Sc3VO6 (R-3) was studied in r2SCAN+U (remark: the magnetic order is undecided), where its total magnetic moment per atom equals 0.2 Bohr magnetons per atom.

A neutral Mn monovacancy in MnPt5Sn (P4/mmm) (Mn-rich limit) was studied in r2SCAN meta-GGA, where its E_form equals 3.0 eV.

TiCoSi (Pnma) was studied in r2SCAN meta-GGA, where its current spin polarisation (positive for majority spin) equals -12 %, its lowest intraband plasma frequency over all polarization directions equals 1.58 eV, its largest principal value of the plasma frequency tensor equals 1.68 eV, its resistivity × mean free path (ρλ) equals 33.4 10⁻¹⁶ Ω m², its best-axis ρλ product equals 31.6 10⁻¹⁶ Ω m² and its resistivity–mean free path product along the least favorable axis equals 37.2 10⁻¹⁶ Ω m².

Mg6TiO8 (Fm-3m) was studied in derived from HSE06, and from the study of self-trapping (r2SCAN, with the carrier's self-interaction removed), with any spin-orbit correction, where its calculated conduction band minimum relative to the small hole polaron level, with any spin-orbit correction to Eg equals 3.61 eV.

Ruddlesden-Popper Ba2ZrO4 (I4/mmm) was studied in DD-r2SCANH with spin-orbit coupling, where its excess of the smallest direct bandgap over the fundamental bandgap at the DD-r2SCANH level equals 0.16 eV.

Within r2SCAN meta-GGA, Y7ScZr8N16 (P-1) is found to have a ρ_calc of 6.48 g/cm³, a cohesive energy of 6.83 eV atom⁻¹ and a density of states at the Fermi energy of 0.224 per eV per atom.

Experimentally, Ti5Si3 (P63/mcm) has a work function of 3.71 eV. Within r2SCAN meta-GGA, the (10-11) facet of Ti5Si3 (P63/mcm) is found to have a WF of 3.5 eV.

Within r2SCAN meta-GGA, the (1 1 5) facet of La3Ni3Si7 (Amm2) (remark: on the first side of (115), N next to La, H to Si) is found to have a r2SCAN final-state (FS) energy of NH3 split into neighbouring adsorbates of -0.92 eV.